Simulation summary

* neutral Si atom interacting with a neutral Hg atom in vacuum, lowest electronic state obtained, classical binary collision, repulsive part of the potential only, energy in the centre-of-mass frame: scalar-relativistic r2SCAN (remark: not checked against measurements) momentum-transfer cross section at 100 eV 4.11 Å², momentum-transfer cross section at 300 eV 2.57 Å², momentum-transfer cross section at 1000 eV 1.35 Å², momentum-transfer cross section at 3000 eV 0.679 Å²
* an isolated pair of neutral Sr and Y atoms, lowest electronic state found, classical scattering by the repulsive part of the potential, by centre-of-mass energy: scalar-relativistic Hartree-Fock (remark: not checked against measurements) momentum-transfer cross section at 100 eV 5.34 Å², momentum-transfer cross section at 300 eV 3.18 Å², momentum-transfer cross section at 1000 eV 1.63 Å², momentum-transfer cross section at 3000 eV 0.842 Å²
* neutral Li atom interacting with a neutral Pt atom in vacuum, lowest electronic state obtained, classical binary collision, repulsive part of the potential only, energy in the centre-of-mass frame: scalar-relativistic CCSD(T) (remark: not checked against measurements) momentum-transfer cross section at 100 eV 2.08 Å², momentum-transfer cross section at 300 eV 1.15 Å², momentum-transfer cross section at 1000 eV 0.532 Å², momentum-transfer cross section at 3000 eV 0.227 Å²
* neutral Cr atom interacting with a neutral Zn atom in vacuum, lowest electronic state obtained, classical binary collision, repulsive part of the potential only, energy in the centre-of-mass frame: scalar-relativistic LDA (remark: not checked against measurements) momentum-transfer cross section at 100 eV 3.44 Å², momentum-transfer cross section at 300 eV 2.06 Å², momentum-transfer cross section at 1000 eV 1.07 Å², momentum-transfer cross section at 3000 eV 0.561 Å²
* neutral Ne atom interacting with a neutral In atom in vacuum, lowest electronic state obtained, classical binary collision, repulsive part of the potential only, energy in the centre-of-mass frame: scalar-relativistic LDA (remark: not checked against measurements) momentum-transfer cross section at 100 eV 3.42 Å², momentum-transfer cross section at 300 eV 2.01 Å², momentum-transfer cross section at 1000 eV 0.988 Å², momentum-transfer cross section at 3000 eV 0.464 Å²
* an isolated pair of neutral Li and Tl atoms, lowest electronic state found, classical scattering by the repulsive part of the potential, by centre-of-mass energy: scalar-relativistic CCSD(T) (remark: not checked against measurements) momentum-transfer cross section at 100 eV 2.43 Å², momentum-transfer cross section at 300 eV 1.28 Å², momentum-transfer cross section at 1000 eV 0.564 Å²
* an isolated pair of neutral Ni and Kr atoms, lowest electronic state found, classical scattering by the repulsive part of the potential, by centre-of-mass energy: scalar-relativistic PBE0 (remark: not checked against measurements) momentum-transfer cross section at 100 eV 3.68 Å², momentum-transfer cross section at 300 eV 2.34 Å², momentum-transfer cross section at 1000 eV 1.32 Å², momentum-transfer cross section at 3000 eV 0.677 Å²
* an isolated pair of neutral K and Cr atoms, lowest electronic state found, classical scattering by the repulsive part of the potential, by centre-of-mass energy: scalar-relativistic Hartree-Fock (remark: not checked against measurements) momentum-transfer cross section at 100 eV 3.46 Å², momentum-transfer cross section at 300 eV 1.92 Å², momentum-transfer cross section at 1000 eV 0.964 Å², momentum-transfer cross section at 3000 eV 0.448 Å²
* neutral Al atom interacting with a neutral Cd atom in vacuum, lowest electronic state obtained, classical binary collision, repulsive part of the potential only, energy in the centre-of-mass frame: scalar-relativistic PBE0 (remark: not checked against measurements) momentum-transfer cross section at 100 eV 3.73 Å², momentum-transfer cross section at 300 eV 2.28 Å², momentum-transfer cross section at 1000 eV 1.14 Å², momentum-transfer cross section at 3000 eV 0.543 Å²
* neutral Kr atom interacting with a neutral Bi atom in vacuum, lowest electronic state obtained, classical binary collision, repulsive part of the potential only, energy in the centre-of-mass frame: scalar-relativistic r2SCAN (remark: not checked against measurements) momentum-transfer cross section at 100 eV 5.78 Å², momentum-transfer cross section at 300 eV 3.60 Å², momentum-transfer cross section at 1000 eV 2.02 Å², momentum-transfer cross section at 3000 eV 1.10 Å²
* an isolated pair of neutral Ni and Cu atoms, lowest electronic state found, classical scattering by the repulsive part of the potential, by centre-of-mass energy: scalar-relativistic MP2 (remark: not checked against measurements; less sure, as one determinant describes the pair poorly) momentum-transfer cross section at 100 eV 3.36 Å²
* an isolated pair of neutral Fe and Hg atoms, lowest electronic state found, classical scattering by the repulsive part of the potential, by centre-of-mass energy: scalar-relativistic r2SCAN (remark: not checked against measurements) momentum-transfer cross section at 100 eV 4.62 Å², momentum-transfer cross section at 300 eV 2.88 Å², momentum-transfer cross section at 1000 eV 1.62 Å², momentum-transfer cross section at 3000 eV 0.901 Å²
* an isolated pair of neutral Ga and Ag atoms, lowest electronic state found, classical scattering by the repulsive part of the potential, by centre-of-mass energy: scalar-relativistic ωB97M-V (remark: not checked against measurements) momentum-transfer cross section at 100 eV 4.41 Å², momentum-transfer cross section at 300 eV 2.83 Å², momentum-transfer cross section at 1000 eV 1.52 Å², momentum-transfer cross section at 3000 eV 0.813 Å²
* neutral Be atom interacting with a neutral Zn atom in vacuum, lowest electronic state obtained, classical binary collision, repulsive part of the potential only, energy in the centre-of-mass frame: scalar-relativistic r2SCAN (remark: not checked against measurements) momentum-transfer cross section at 100 eV 1.79 Å², momentum-transfer cross section at 300 eV 0.948 Å², momentum-transfer cross section at 1000 eV 0.396 Å², momentum-transfer cross section at 3000 eV 0.156 Å²
* neutral Sc atom interacting with a neutral Se atom in vacuum, lowest electronic state obtained, classical binary collision, repulsive part of the potential only, energy in the centre-of-mass frame: scalar-relativistic ωB97M-V (remark: not checked against measurements) momentum-transfer cross section at 100 eV 3.99 Å², momentum-transfer cross section at 300 eV 2.38 Å², momentum-transfer cross section at 1000 eV 1.17 Å², momentum-transfer cross section at 3000 eV 0.578 Å²
* an isolated pair of neutral C and Rh atoms, lowest electronic state found, classical scattering by the repulsive part of the potential, by centre-of-mass energy: scalar-relativistic ωB97M-V (remark: not checked against measurements) momentum-transfer cross section at 100 eV 2.28 Å², momentum-transfer cross section at 300 eV 1.43 Å², momentum-transfer cross section at 1000 eV 0.696 Å², momentum-transfer cross section at 3000 eV 0.306 Å²
* neutral S atom interacting with a neutral In atom in vacuum, lowest electronic state obtained, classical binary collision, repulsive part of the potential only, energy in the centre-of-mass frame: scalar-relativistic ωB97M-V (remark: not checked against measurements) momentum-transfer cross section at 100 eV 4.00 Å², momentum-transfer cross section at 300 eV 2.43 Å², momentum-transfer cross section at 1000 eV 1.29 Å²
* neutral Ne atom interacting with a neutral Y atom in vacuum, lowest electronic state obtained, classical binary collision, repulsive part of the potential only, energy in the centre-of-mass frame: scalar-relativistic Hartree-Fock (remark: not checked against measurements) momentum-transfer cross section at 100 eV 3.15 Å², momentum-transfer cross section at 300 eV 1.79 Å², momentum-transfer cross section at 1000 eV 0.895 Å², momentum-transfer cross section at 3000 eV 0.403 Å²
* neutral B atom interacting with a neutral Fe atom in vacuum, lowest electronic state obtained, classical binary collision, repulsive part of the potential only, energy in the centre-of-mass frame: scalar-relativistic LDA (remark: not checked against measurements) momentum-transfer cross section at 100 eV 1.68 Å², momentum-transfer cross section at 300 eV 0.969 Å², momentum-transfer cross section at 1000 eV 0.428 Å², momentum-transfer cross section at 3000 eV 0.173 Å²
* an isolated pair of neutral Te and Au atoms, lowest electronic state found, classical scattering by the repulsive part of the potential, by centre-of-mass energy: scalar-relativistic Hartree-Fock (remark: not checked against measurements) momentum-transfer cross section at 100 eV 5.85 Å², momentum-transfer cross section at 300 eV 3.90 Å², momentum-transfer cross section at 1000 eV 2.26 Å², momentum-transfer cross section at 3000 eV 1.27 Å²
* neutral Ga atom interacting with a neutral Os atom in vacuum, lowest electronic state obtained, classical binary collision, repulsive part of the potential only, energy in the centre-of-mass frame: scalar-relativistic LDA (remark: not checked against measurements) momentum-transfer cross section at 100 eV 4.44 Å², momentum-transfer cross section at 300 eV 2.88 Å², momentum-transfer cross section at 1000 eV 1.65 Å², momentum-transfer cross section at 3000 eV 0.935 Å²
* neutral Li atom interacting with a neutral Be atom in vacuum, lowest electronic state obtained, classical binary collision, repulsive part of the potential only, energy in the centre-of-mass frame: scalar-relativistic Hartree-Fock (remark: not checked against measurements) momentum-transfer cross section at 100 eV 0.689 Å², momentum-transfer cross section at 300 eV 0.270 Å², momentum-transfer cross section at 1000 eV 0.0694 Å²
* an isolated pair of neutral Si atoms, lowest electronic state found, classical scattering by the repulsive part of the potential, by centre-of-mass energy: scalar-relativistic Hartree-Fock (remark: not checked against measurements) momentum-transfer cross section at 100 eV 2.79 Å², momentum-transfer cross section at 300 eV 1.47 Å², momentum-transfer cross section at 1000 eV 0.680 Å², momentum-transfer cross section at 3000 eV 0.269 Å²
* neutral B atom interacting with a neutral Sr atom in vacuum, lowest electronic state obtained, classical binary collision, repulsive part of the potential only, energy in the centre-of-mass frame: scalar-relativistic PBE0 (remark: not checked against measurements) momentum-transfer cross section at 100 eV 2.52 Å², momentum-transfer cross section at 300 eV 1.36 Å², momentum-transfer cross section at 1000 eV 0.591 Å², momentum-transfer cross section at 3000 eV 0.242 Å²
* neutral Cu atom interacting with a neutral Ba atom in vacuum, lowest electronic state obtained, classical binary collision, repulsive part of the potential only, energy in the centre-of-mass frame: scalar-relativistic ωB97M-V (remark: not checked against measurements) momentum-transfer cross section at 100 eV 4.38 Å², momentum-transfer cross section at 300 eV 2.80 Å², momentum-transfer cross section at 1000 eV 1.60 Å², momentum-transfer cross section at 3000 eV 0.846 Å²
* neutral Cu atom interacting with a neutral Br atom in vacuum, lowest electronic state obtained, classical binary collision, repulsive part of the potential only, energy in the centre-of-mass frame: scalar-relativistic MP2 (remark: not checked against measurements) momentum-transfer cross section at 100 eV 3.62 Å²
* neutral Be atom interacting with a neutral Kr atom in vacuum, lowest electronic state obtained, classical binary collision, repulsive part of the potential only, energy in the centre-of-mass frame: scalar-relativistic Hartree-Fock (remark: not checked against measurements) momentum-transfer cross section at 100 eV 2.40 Å², momentum-transfer cross section at 300 eV 1.18 Å², momentum-transfer cross section at 1000 eV 0.496 Å², momentum-transfer cross section at 3000 eV 0.187 Å²
* neutral W atom interacting with a neutral Pb atom in vacuum, lowest electronic state obtained, classical binary collision, repulsive part of the potential only, energy in the centre-of-mass frame: scalar-relativistic ωB97M-V (remark: not checked against measurements) momentum-transfer cross section at 100 eV 6.01 Å², momentum-transfer cross section at 300 eV 3.92 Å², momentum-transfer cross section at 1000 eV 2.30 Å², momentum-transfer cross section at 3000 eV 1.34 Å²
* neutral La atom interacting with a neutral Hg atom in vacuum, lowest electronic state obtained, classical binary collision, repulsive part of the potential only, energy in the centre-of-mass frame: scalar-relativistic r2SCAN (remark: not checked against measurements) momentum-transfer cross section at 100 eV 5.98 Å², momentum-transfer cross section at 300 eV 3.91 Å², momentum-transfer cross section at 1000 eV 2.31 Å², momentum-transfer cross section at 3000 eV 1.30 Å²
* an isolated pair of neutral N and Xe atoms, lowest electronic state found, classical scattering by the repulsive part of the potential, by centre-of-mass energy: scalar-relativistic PBE0 (remark: not checked against measurements) momentum-transfer cross section at 100 eV 3.19 Å², momentum-transfer cross section at 300 eV 1.85 Å², momentum-transfer cross section at 1000 eV 0.873 Å², momentum-transfer cross section at 3000 eV 0.388 Å²
* neutral C atom interacting with a neutral Zr atom in vacuum, lowest electronic state obtained, classical binary collision, repulsive part of the potential only, energy in the centre-of-mass frame: scalar-relativistic CCSD(T) (remark: not checked against measurements; less sure, as one determinant describes the pair poorly) momentum-transfer cross section at 100 eV 2.47 Å², momentum-transfer cross section at 300 eV 1.45 Å², momentum-transfer cross section at 1000 eV 0.669 Å², momentum-transfer cross section at 3000 eV 0.290 Å²
* an isolated pair of neutral F and Zn atoms, lowest electronic state found, classical scattering by the repulsive part of the potential, by centre-of-mass energy: scalar-relativistic PBE0 (remark: not checked against measurements) momentum-transfer cross section at 100 eV 2.44 Å², momentum-transfer cross section at 300 eV 1.40 Å², momentum-transfer cross section at 1000 eV 0.665 Å², momentum-transfer cross section at 3000 eV 0.306 Å²